Computed values

r2SCAN predicts that V_{Ir}⁰ in Ca₅Ir₃O₁₂ (space group P6̄2m) (Ir-rich) (remark: ends as Ca on Ir's site, 3.9 Å from a vacancy of Ca) has a change of net moment of 1 μB. r2SCAN predicts that V_{Nb}⁰ in L12 NbRu₃ (space group Pm3̄m) (Nb-rich) (remark: ends as Ru on Nb's site, 4.7 Å from a vacancy of Ru) has a change of net moment of 0.0 μB. r2SCAN gives V_{Ta}⁰ in TaW₇ (space group Im3̄m) (Ta-rich) (remark: ends as W on Ta's site beside a vacancy of W) a change of net moment of 0.0 μB. r2SCAN predicts that V_{In}⁰ in In₃AlP₄ (space group P4̄3m) (In-rich) (remark: ends as P on In's site beside a vacancy of P) has a change of net moment of 0.9 μB. r2SCAN+rVV10 predicts that V_{In}⁰ in In₇GaP₈ (space group F4̄3m) (site 4a at 0 0 0, In-rich) (remark: ends as P on In's site beside a vacancy of P) has a change of net moment of 1 μB.